Calculated properties

crystal	symmetry	case	theory	remark	result
HfNb3CN2	C2	substitutional vanadium impurity at the Nb site (site 3 of 3), on 1 of 15 sublattice sites	r²SCAN	-	substitution energy 0.42 eV
Ge2SnF8	C2/m	two-dimensional crystal, number of layers: 1	rVV10	-	formation energy -2.31 eV per atom
Hf4Pt3Au	Pm	Hg substituting for Au, 1 in 4	r2SCAN+rVV10	-	density of states within about 0.4 eV of the Fermi level 0.571 states/eV per atom
SrFeGa4	Pmma	substitutional Si impurity at the Ga site (4-fold site), on 1 of 16 sublattice sites	HSE	doubtful: a label or description may not fit the structure that was computed	net spin moment of the cell 7.51 μB
Fe3IrSi4	R3	-	r²SCAN	-	lattice constant a 6.401 Å; lattice constant c 7.839 Å
Cs2PdSb2	Cmcm	(010) surface, d_slab = 15.1 Å	HISS	-	ionization potential 2.66 eV
CaMnOS	Cmc2_1	(100) surface, d_slab = 5.6 Å	r²SCAN	not the ground state	net magnetic moment 1.25 μB per atom
ordered In0.6Ga0.4P0.6Sb0.4	Cm	(010) surface, d_slab = 8.4 Å	HSE	-	ionization potential 5.37 eV
CaRhN	P4/mmm	substitutional C impurity at the N site, on 1 of 8 sublattice sites	r²SCAN	-	lattice constant a 3.588 Å; lattice constant c 3.762 Å; mean distance from the doped site to its 2 nearest neighbours 1.819 Å; change in volume per atom 0.411 %
ZrTi2Fe3	P4/mmm	-	SevenNet-l3i5 (machine-learned potential)	without LO-TO splitting	highest zone-center phonon frequency 281 cm⁻¹
YIr2P2	-	slab cut parallel to the (100) plane, slab thickness of about 8 Å, indexed in the ordered cell, Ir atoms nearest the surface replaced with Co	PBEsol+DMFT	-	largest lasting moment of a d shell in the paramagnet 0.222 μB; largest instantaneous moment of a d shell 1.408 μB; mass enhancement of the quasiparticles 1.123
SbSe	C2/m	neutral Sb vacancy, supercell of 36 atoms	PBEsol+D3	-	calculated gap between filled and empty levels 0.000 eV
MnTe2	P-3m1	substitutional Ti impurity at the Mn site, on 1 of 9 sublattice sites	rVV10	-	substitution energy -1.18 eV
Hf5PtZn4	P4/mmm	(101) surface, d_slab = 9.7 Å	HSE	doubtful: it includes the strain energy of another functional's geometry	surface energy 1.91 J/m²
CuBiO2	Immm	substitutional P impurity at the O site, on 1 of 16 sublattice sites	r²SCAN	-	net spin moment of the cell 1 μB; largest spin moment on one atom 0.220 μB
TiTaNi2Si2	Amm2	neutral Ti vacancy, supercell of 24 atoms	MS-B86bl	-	density of states within about 0.4 eV of the Fermi level 0.665 states/eV per atom
SrMg9Pd3	P-1	-	GGA-PBEsol	-	density of states within about 0.4 eV of the Fermi level 0.452 states/eV per atom
Hf2AgPdCu2	I4/mmm	-	HSE	-	formation energy -0.33 eV per atom
La5PdCu2	Fmmm	substitutional Au impurity at the Pd site, on 1 of 4 sublattice sites	HSE	-	density of states within about 0.4 eV of the Fermi level 0.979 states/eV per atom
Nb5SiAs2	I4/mcm	-	r²SCAN	-	formation energy -0.70 eV per atom
Zr4MnRh3	P4/mmm	(110) surface, 4.6 Å film	r2SCAN+rVV10	doubtful	density of states within about 0.2 eV of the Fermi level 0.896 states/eV per atom
Hf3AlN	Cmcm	substitutional Ag impurity at the Hf site (14-fold site), on 1 of 18 sublattice sites	OFR2	-	density of states within about 0.4 eV of the Fermi level 0.520 states/eV per atom
ThCu2P2	P-3m1	(11-20) surface, d_slab = 7.9 Å	HSE	-	ionization potential 3.92 eV
YbPt2B	P6_222	-	rev-vdW-DF2	-	density of states within about 0.4 eV of the Fermi level 0.373 states/eV per atom